Computed values

We ran DFT-HSE06 on rhodium antimonide (Rh₃Sb) (space group I4/mmm) and found that its lowest zone-center optical phonon frequency (negative if imaginary) is -240.4 cm-1.
When ordered CdS₀.₆Te₀.₄ (space group R3m) is calculated with PET-OMAD-S (machine-learned potential), the lowest zone-center optical phonon frequency (negative if imaginary) is 21.76 cm-1, the average κ_L at 300 K is 2.493 W m-1 K-1, the lattice thermal conductivity perpendicular to the c axis at 300 K is 2.777 W m-1 K-1 and the directionally averaged lattice thermal conductivity at 300 K without isotope scattering is 2.533 W m-1 K-1.
When gallium bismuth arsenide (Ga₄BiAs₃) (space group P4̄3m) is calculated with DFT-PBEsol, the lowest zone-center optical phonon frequency (negative if imaginary) is 52.28 cm-1, the average κ_L at 300 K is 12.38 W m-1 K-1 and the directionally averaged lattice thermal conductivity at 300 K without isotope scattering is 12.51 W m-1 K-1.
When Au2ZnSnS4 (space group I-42m) is calculated with DFT-PBEsol, the lowest zone-center optical phonon frequency (negative if imaginary) is -35.19 cm-1.
We ran DFT-PBEsol on ordered Sn₀.₄₃₇₅Ge₀.₅₆₂₅ (space group P3m1) and found that its lowest zone-center optical phonon frequency (negative if imaginary) is 21.95 cm-1.
When titanium tin telluride (TiSnTe₄) (space group P3m1) (+0.75% (0001) biaxial strain) is calculated with rVV10, the lowest zone-center optical phonon frequency (negative if imaginary) is 15.31 cm-1.
When B1 Sb2 Ti6 (space group P6̄2m) is calculated with DFT-HSE06, the lowest zone-center optical phonon frequency (negative if imaginary) is 134.3 cm-1.
When calcium zinc oxide (CaZn₂O₃) (space group P6₃mc) is calculated with PET-MAD-S 1.6 (machine-learned potential), the lowest zone-center optical phonon frequency (negative if imaginary) is 19.36 cm-1, the average κ_L at 300 K is 10.08 W m-1 K-1, the lattice thermal conductivity perpendicular to the c axis at 300 K is 11.50 W m-1 K-1, the lattice contribution to the c-axis thermal conductivity at 300 K is 7.236 W m-1 K-1 and the directionally averaged lattice thermal conductivity at 300 K without isotope scattering is 10.37 W m-1 K-1.
When potassium cadmium indium selenide (KCd₂InSe₄) (space group I4̄2m) (+3% (001) biaxial strain) is calculated with WC (remark: doubtful: it relaxed to a cell whose proportions differ from the given one's by over 8%), the lowest zone-center optical phonon frequency (negative if imaginary) is 35.46 cm-1.
We ran SOGGA on intermetallic Ta₂Pb (space group I4/mmm) and found that its lowest zone-center optical phonon frequency (negative if imaginary) is 123.1 cm-1.
We ran Tersoff (force field) on SiGe7 (space group P-4m2) (at 4 GPa) and found that its lowest zone-center optical phonon frequency (negative if imaginary) is 101.9 cm-1.
We ran DFT-r2SCAN on intermetallic ScMgPt₂Al (space group I4̄m2) and found that its lowest zone-center optical phonon frequency (negative if imaginary) is 88.26 cm-1.
We ran DFT-r2SCAN on Al4 As1 P1 Sb2 (space group R3m) and found that its lowest zone-center optical phonon frequency (negative if imaginary) is 47.38 cm-1.
We ran DFT-r2SCAN on intermetallic Zr₂TiCu (space group P4/mmm) and found that its lowest zone-center optical phonon frequency (negative if imaginary) is 112.4 cm-1.
When intermetallic SrLaAgSn (space group F4̄3m) is calculated with DFT-PBEsol, the lowest zone-center optical phonon frequency (negative if imaginary) is 58.45 cm-1, the EPC constant λ is 0.225 and the average distance an electron travels between collisions at 300 K is 17.66 nm.
We ran DFT-r2SCAN on Ge1 Sn2 (space group P3m1) and found that its lowest zone-center optical phonon frequency (negative if imaginary) is 27.00 cm-1.
We ran DFT-PBEsol on MgAl2Te4 (space group I-4) and found that its lowest zone-center optical phonon frequency (negative if imaginary) is 56.31 cm-1, its mean clamped-ion dielectric constant is 7.424, its average κ_L at 300 K is 3.360 W m-1 K-1, its lattice thermal conductivity perpendicular to the c axis at 300 K is 3.018 W m-1 K-1, its lattice contribution to the c-axis thermal conductivity at 300 K is 4.046 W m-1 K-1 and its directionally averaged lattice thermal conductivity at 300 K without isotope scattering is 3.438 W m-1 K-1.
When intermetallic NbPt₂ (space group I4/mmm) is calculated with DFT-PBEsol, the lowest zone-center optical phonon frequency (negative if imaginary) is 111.5 cm-1.
When yttrium gallium nitride (YGa₃N₄) (space group Pmm2) (in the InGa₃N₄ lattice) is calculated with SevenNet-0 (machine-learned potential), the lowest zone-center optical phonon frequency (negative if imaginary) is 96.04 cm-1.
When LiMn3S4F2 (space group P-3m1) (+2% uniaxial strain along [11-20]) is calculated with r2SCAN+rVV10, the lowest zone-center optical phonon frequency (negative if imaginary) is 30.16 cm-1.
We ran SOGGA on magnesium beryllium zinc sulfide (MgBe₂ZnS₄) (space group P4̄2m) (-1% (001) biaxial strain) and found that its lowest zone-center optical phonon frequency (negative if imaginary) is 106.4 cm-1.
When Ta4FeCo (space group I422) (+3% shear strain between [110] and [001]) is calculated with DFT-PBEsol, the lowest zone-center optical phonon frequency (negative if imaginary) is 92.24 cm-1.
We ran PBEsol+D3(BJ) on Ga1 P1 Se1 Si1 (space group P3m1) and found that its lowest zone-center optical phonon frequency (negative if imaginary) is 74.86 cm-1.
When intermetallic Ca₄Pd₄ZnAg (space group C2/m) is calculated with PET-OMat-S (machine-learned potential), the lowest zone-center optical phonon frequency (negative if imaginary) is 57.01 cm-1.